First-principles data

Formula & Space group & Functional & Smallest vertical energy difference, up to 5 eV, between the electron band and the next band near the conduction band edge in HSE06 [eV] \\
\hline
monoclinic Be2Si2AsP3 & #5 & HSE06 & 0.22 \\
In2AlN3 & Cmc21 & HSE06 & 2.54 \\